First-principles data

[r²SCAN] HfZr3N2 (Amm2), (001) surface: E_surf = 2.18 J/m^2